DFT results

* tetragonal ordered Mg0.5Zn0.5Se (No. 115), point defect Nb_Zn, an ordered alloy: DD-RSH-CAM nearest-neighbour Nb–Se distance, charge state +3 2.40 Å, off-center displacement of Nb (charge state +3) 0.01 Å, nearest-neighbour Nb–Se distance, charge state +2 2.47 Å, off-center displacement of Nb (charge state +2) 0.01 Å, nearest-neighbour Nb–Se distance, charge state +1 2.54 Å, off-center displacement of Nb (charge state +1) 0.01 Å